DFT results

Sc6Zn3Ga in P21/m
functional: r²SCAN
density of states at the Fermi level: 0.81 per eV per atom

NiCrAsO6 in P42nm
functional: r2SCAN+U
density of states at the Fermi level: 0.15 per eV per atom

Y3MnGa3Ge2 in P-62m
functional: r²SCAN
density of states at the Fermi level: 0.43 per eV per atom

Nb5O9 in P-1
functional: r²SCAN
density of states at the Fermi level: 0.18 per eV per atom

YFe2Al2B in P4/mmm
functional: r²SCAN
density of states at the Fermi level: 0.49 per eV per atom

La4NbN5 in I4
functional: r²SCAN
density of states at the Fermi level: 0.33 per eV per atom

Mg2ZrPt3 in P-3m1
functional: r²SCAN
density of states at the Fermi level: 0.47 per eV per atom

Au6GaSn in R-3
functional: r²SCAN
density of states at the Fermi level: 0.22 per eV per atom

FeNiRh2 in P4/mmm
functional: r²SCAN
density of states at the Fermi level: 0.95 per eV per atom

Pd5S2 in C2/c
functional: r²SCAN
density of states at the Fermi level: 0.54 per eV per atom

ordered BaIn0.5Ga0.5 in Amm2
functional: r²SCAN
density of states at the Fermi level: 0.81 per eV per atom

Mn15Co4Ga in P4/mmm
functional: r²SCAN
density of states at the Fermi level: 0.76 per eV per atom